Calculated properties

Si vacancy near the SiO$_{2}$-covered polar faces of 4H-SiC, 0.7 Å into the 4H-SiC from interface 1, the Si face, (0001), of 4H-SiC against SiO2, at a site bonded to 3 C + 1 O
functional: HSE
remark: one site in one model; the defect moves or rebonds away from this site; includes a wider rearrangement of the stack; this method missed its lab check
vertical charge transition level (charge +1 to 0) above the valence-band maximum of 4H-SiC: 2.65 eV
E$_{relax}$ after vertical transition (+1 → 0): 0.43 eV
vertical charge transition level (charge 0 to +1) above the valence-band maximum of 4H-SiC: 1.74 eV
E$_{relax}$ after vertical transition (0 → +1): 0.48 eV
configuration coordinate displacement ΔQ for the +1/0 transition: 1.5 amu^½ Å

bare monoclinic ZrO2(-111), ordered monolayer of the sulfonic acid C12H26O3S (R-SO3H → RSO3* + H*, R = dodecyl, H* on a surface anion), 4.51 molecules per nm², 2 per cell
functional: rev-vdW-DF2
remark: this kind of calculation missed its lab check; such tilts were far too large
average tail tilt angle from the surface normal: 39 degrees

antiparallel bilayer of H-WTe2 on H-MoTe2 midway between AbA BaB and AbA CbC stacking, stacking sequence read from the bottom up, capital letters denote anions, lattice-matched by strain
functional: rev-vdW-DF2
remark: not checked against measurements
potential step (top vacuum minus bottom vacuum): 37.4 mV

ferroelectric orthorhombic hafnium(IV) oxide, fluorine-for-oxygen substitution (FO), 4a site coordinated by 3 Hf and 1 O, average neighbour distance 2.21 Å, with elemental reservoirs
functional: r2SCAN with HSE06 band edges
remark: not checked against measurements
formation energy (E$_{F}$ = E$_{g}$/2): -0.66 eV
favoured charge state with the Fermi energy at the middle of the band gap: 1 e